Computed values

When the band of the O-H stretch of OH bonded to Hf and Si (one mode per cell) at the reacting site after the step O-Hf(NEtMe)(OH)2* + H2O → O-Hf(OH)3* + HNEtMe (earlier: Hf(NEtMe)4 binds at O-H and loses NEtMe as HNEtMe, then H2O replaces the grafted group's NEtMe with OH, releasing HNEtMe (twice)) on low-cristobalite SiO2(101) (single-silanol coverage: 4.9 nm⁻²) (1.6 nm² cell) is calculated with r2SCAN+rVV10 (remark: not checked against measurements; the product may have lower forms), the integrated IR absorption intensity per cell, polarised along the surface normal is 13 km/mol.